DFT results

1. TlIn2UTe4 (space group P2/m): r2SCAN+rVV10 volume 33.7 Å³/atom
2. tetragonal Ti-Pt-Zn compound TiPt5Zn4 (space group P4/mmm, tetragonal): r2SCAN volume 14.4 Å³/atom